| crystal | space group | case | method | calculated energy gap [eV] |
|---|---|---|---|---|
| MgNiIn | No. 62 | (100) face, 12.8 Å thick layer | HSE06 | 0.00 |
| ScZrIrAg | No. 216 | - | r2SCAN+SOC | 0.00 |
| Au4Cu2Zn3 | - | (001) film, about 12 Å thick (on the ordered crystal's own axes), with Cd for the outermost Au | HISS | 0.00 |
| UCu2P2 | No. 164 | - | HSE06 | 0.00 |
| CaAs2 | No. 62 | (010) face, 7.6 Å thick layer | HSE06 | 1.43 |
| FeTeS | P2/m | - | PBEsol | 0.00 |
| ScZr4In | No. 65 | (010) face, 7.1 Å thick layer | r2SCAN | 0.00 |
| Mo3S2Se3Te | Cm | sheet, 2 layers | HISS | 1.07 |